{"compound": "Al2CO", "space_group": "I-42d, No. 122", "method": "MACE-MPA-0 (machine-learned potential)", "frequency of the lowest Γ-point optical mode (negative values denote imaginary frequencies) [cm^-1]": 246.0}
{"compound": "NbZnLaSrO6", "space_group": "P1, No. 1", "method": "PBEsol", "ρ [g/cm^3]": 6.333, "average nearest-neighbor distance ⟨d_NN⟩ [Å]": 2.071, "unit-cell parameter a [Å]": 5.607, "cell length b [Å]": 5.621, "c-axis lattice parameter [Å]": 5.625, "mean bond length between the Sr site and its 12 nearest neighbours [Å]": 2.835}
{"compound": "Sn2AuCo2", "space_group": "P3m1, No. 156", "system": "external pressure of 3 GPa", "method": "r2SCAN", "DOS near E_F (about ±0.2 eV) [states/eV per atom]": 0.713, "spin polarization near the Fermi level [%]": -58.45, "largest on-site spin moment [μ_B]": 1.374}
{"compound": "ZrSi4C5", "space_group": "I-4, No. 82", "method": "HSE06", "remark": "doubtful", "direction-averaged hole mass m_h (harmonic mean) [m₀]": 1.245}
{"compound": "γ-TiCu", "space_group": "P4/nmm", "system": "+1.5% shear strain between [100] and [001]", "method": "TM", "DOS near E_F (about ±0.2 eV) [states/eV per atom]": 0.615, "average Fermi velocity [10⁵ m/s]": 3.773, "strain energy [meV atom⁻¹]": 1.189, "shear component of the stress tensor [GPa]": 1.544}
{"compound": "BSi2As", "space_group": "I-42d, No. 122", "system": "biaxially strained by +1% in the (100) plane, cell otherwise fixed", "method": "LDA", "calculated band gap [eV]": 0.00}
{"compound": "cubic SnRb2Br6", "method": "PBEsol", "calculated band gap [eV]": 1.13}
{"compound": "NbRuBi", "space_group": "F-43m", "method": "r2SCANh", "calculated band gap [eV]": 1.15}
{"compound": "Cd5MgTe6", "space_group": "Pm, No. 6", "method": "MACE-MPA-0 (machine-learned potential)", "highest zone-center phonon frequency of the computed cell [cm^-1]": 223.2, "enthalpy of mixing ΔH_mix from the R3m end members MgTe and CdTe [meV atom⁻¹]": 2.904}
{"compound": "InGaAs2", "space_group": "P4/nmm", "method": "LDA", "remark": "doubtful: it includes the strain energy of another functional's geometry", "formation energy per atom [eV/atom]": 0.00}
{"compound": "In2GaAl2Sb5", "space_group": "I-4m2", "method": "DD-r2SCANH+SOC", "calculated E_g (direct) [eV]": 0.796}
{"compound": "pyrite-type MgSe2", "method": "HSE06", "remark": "doubtful: it includes the strain energy of another functional's geometry", "ΔE (vs. Pnnm phase) [meV atom⁻¹]": -37.74}
{"compound": "BaSrBiAsO6", "space_group": "R3", "method": "r2SCAN", "average volume per atom [Å3/atom]": 14.1}
{"compound": "Hg3Mg2Se3Te2", "space_group": "R3m, No. 160", "system": "biaxially strained by +3% in the (0001) plane, cell otherwise fixed", "method": "r2SCAN", "remark": "without LO-TO splitting", "maximum zone-center phonon frequency (no LO-TO splitting) [cm^-1]": 289}
{"compound": "BiZnI", "space_group": "Cmcm, No. 63", "method": "PET-OMat-S+D3(BJ) (machine-learned potential)", "Voigt–Reuss–Hill shear modulus [GPa]": 13.82, "E_VRH [GPa]": 34.11, "VRH Poisson's ratio": 0.234}
{"compound": "Sc3In2P2N3", "space_group": "C2/m, No. 12", "method": "HSE06", "remark": "doubtful: it includes the strain energy of another functional's geometry", "formation energy per atom [eV/atom]": -0.81}